Simulation summary

DFT-r2SCAN predicts that H at the Σ3 (112)[1-10] symmetric tilt grain boundary of bcc W (most stable interstitial site, one solute atom per 0.74 nm²) (remark: this method missed its lab check) has an E_seg relative to an interstitial site in bulk W (negative if bound) of -0.65 eV.